Simulation summary

H-terminated Ge(111) (one H per top Ge atom) with 2.4 H per nm² replaced by Cl, 1.25 nm² cell / r2SCAN+rVV10 (remark: from a provisional projection) / mean Cl-Ge ICOHP for added chlorine bonded to 1 Ge: -5.95 eV / ICOBI bond index of the Cl–Ge bonds, averaged over added Cl with Ge coordination number 1: 0.84